We ran r2SCAN molecular dynamics on the recoil ejection of SiF3 from the surface of Si(100)-(2×1):H surface (initially one H per dimer atom) with HF added at a coverage of 5.1 nm⁻² (one run with SiF₃ recoiling as a unit at an initial 5.412 eV along the outward normal, bound to the surface by 1 Si–Si bond, its Si starting 1.48 Å below the uppermost atom, 1.18 nm² supercell at 0 K) and found that its mag. moment on the SiF₃ (atomic spheres, 298.3 fs) is 0.47 μB and its mag. moment on the SiF₃ (atomic spheres, 430.3 fs) is 0.46 μB.